Crystal & Symmetry & Case & Functional & Remark & E$_{form}$ [eV] \\
\hline
W$_2$Ir$_9$Pd & No. 123 & neutral iridium-on-tungsten antisite defect, relative to the pure elements, supercell of 48 atoms & GGA-PBEsol & - & 1.73 \\
Ge$_3$Si$_5$C$_6$ & No. 8 & neutral silicon vacancy (site 4 of 5), relative to the pure elements, supercell of 42 atoms & GGA-PBEsol & - & 0.67 \\
In$_4$Ga$_2$AlAs$_7$ & No. 8 & neutral gallium self-interstitial, relative to the pure elements, supercell of 42 atoms & DFT-LDA & doubtful: it includes the strain energy of another functional's geometry & 1.78 \\
MgIn$_2$HfO$_6$ & No. 146 & neutral magnesium-on-indium antisite defect (site 1 of 2), relative to the pure elements, supercell of 40 atoms & LAK & doubtful: it includes the strain energy of another functional's geometry & 0.18 \\
Rb$_2$O & No. 166 & neutral rubidium vacancy (site 2 of 2), 24-atom supercell, Rb-rich conditions & GGA-PBEsol & - & 1.94 \\
CoPtNi$_3$Al$_3$ & No. 99 & neutral aluminum vacancy (site 1 of 3), relative to the pure elements, supercell of 32 atoms & BEEF-vdW & doubtful: it includes the strain energy of another functional's geometry & 2.01 \\
Sc$_4$GeSe$_3$ & No. 139 & neutral germanium vacancy, relative to the pure elements, supercell of 32 atoms & r²SCAN & - & 3.04 \\
Ba$_4$BiSe$_2$ & No. 141 & neutral selenium vacancy, relative to the pure elements, supercell of 28 atoms & r²SCAN & - & 4.93 \\
Cu$_3$Sn & No. 139 & neutral tin vacancy, 32-atom supercell, Sn-rich conditions & PET-OMat-S (machine-learned potential) & - & 1.16 \\
In$_3$Ga$_5$As$_8$ & No. 6 & neutral gallium vacancy (site 5 of 5), relative to the pure elements, supercell of 32 atoms & MS-PBEl & doubtful: it includes the strain energy of another functional's geometry & 3.04 \\
RaHfS$_3$ & No. 38 & neutral fluorine interstitial defect, relative to the pure elements, supercell of 30 atoms & SCAN+rVV10 & doubtful: it includes the strain energy of another functional's geometry & -1.97 \\
In4PAs2Sb & P-42m & neutral Sb-on-As antisite, 32-atom cell, from the pure elements & SOGGA & doubtful: it includes the strain energy of another functional's geometry & 0.22 \\
Ca$_6$RhPt & No. 38 & neutral calcium self-interstitial, relative to the pure elements, supercell of 24 atoms & HSE & doubtful: it includes the strain energy of another functional's geometry & 2.50 \\
RhPd$_2$In$_4$ & No. 139 & neutral carbon interstitial defect, relative to the pure elements, supercell of 28 atoms & DFT-LDA & doubtful: it includes the strain energy of another functional's geometry & 4.19 \\
Sn3Ge4 & P-1 & neutral Sn interstitial, 28-atom cell, Ge-rich & GGA-PBEsol & - & 1.99 \\
scheelite-type YVO$_4$ & No. 88 & neutral yttrium-on-vanadium antisite defect, relative to the pure elements, supercell of 24 atoms & GGA-PBEsol & - & 3.42 \\
RuIr$_3$O$_8$ & No. 148 & neutral ruthenium-on-iridium antisite defect, relative to the pure elements, supercell of 24 atoms & MACE-MPA-0 (machine-learned potential) & - & -0.65 \\
Sc$_3$O & No. 182 & neutral scandium vacancy, 24-atom supercell, O-rich conditions & DFT-LDA & doubtful: it includes the strain energy of another functional's geometry & 0.15 \\
Hf$_5$Si$_4$ & No. 162 & neutral silicon vacancy (8-fold site), 54-atom supercell, Si-rich conditions & WC & doubtful: it includes the strain energy of another functional's geometry & 1.13 \\
Zr$_2$S & No. 194 & neutral krypton interstitial defect, 24-atom supercell, S-rich conditions & PET-OMat-S (machine-learned potential) & - & 2.96 \\
Au$_5$Ag$_2$Cu & No. 12 & neutral copper vacancy, relative to the pure elements, supercell of 32 atoms & GGA-PBEsol & - & 0.48 \\
InGa$_3$As$_3$Sb & No. 38 & neutral copper interstitial defect, relative to the pure elements, supercell of 32 atoms & r²SCAN & doubtful & 1.92 \\
La$_8$As$_3$P$_3$N & No. 166 & neutral arsenic-on-phosphorus antisite defect, relative to the pure elements, supercell of 30 atoms & GGA-PBEsol & - & 0.14 \\
CdHg$_5$Se$_2$Te$_4$ & No. 8 & neutral tellurium vacancy (site 1 of 4), relative to the pure elements, supercell of 36 atoms & GGA-PBEsol & - & 1.47 \\